Calculated properties

When a (0001) slab of hexagonal Mg2RuIn in P6_3/mmc, hexagonal (film thickness 8.3 Å) is calculated with rMS-RPBEl, the density of states within about 0.2 eV of the Fermi level is 0.607 states/eV per atom. We ran HSE06 on vanadium substituting for tungsten in beta-WB in Cmcm, orthorhombic (sublattice concentration 1/14) and found that its substitution energy is -1.58 eV. We ran r2SCAN on arsenic substituting for germanium (site 2 of 3) in orthorhombic Nb2W2Ge3Si5 in Pmm2, orthorhombic (sublattice concentration 1/6) and found that its density of states within about 0.4 eV of the Fermi level is 0.258 states/eV per atom. When an atomically thin sheet of trigonal SbTeBr in P3m1, trigonal (2 ML) is calculated with HSE12 (remark: doubtful), the ionization energy is 6.85 eV.